First-principles data

1. CeNiGe (P6_3/mmc): r2SCAN meta-GGA theoretical minimum direct band gap 0.11 eV